DFT results

Yb2MoN4 (I4/mmm) by r2SCAN => volume 12.8 Å³ per atom
NaTcO(AsO4) (No. 15) by r2SCAN => Debye mean of the sound speeds 3.56 km/s, highest sound speed in any direction 7.40 km/s, lowest sound speed in any direction 2.29 km/s, acoustic impedance of a polycrystal 27.8 MRayl, least lattice thermal conductivity at 300 K by Cahill's model 1.12 W/(m K)
Fe32AsSe8S23 (No. 8) by r2SCAN => states at Fermi level 0.17 per eV per atom
AuGeN (No. 11) by r2SCAN => volume 15.1 Å³ per atom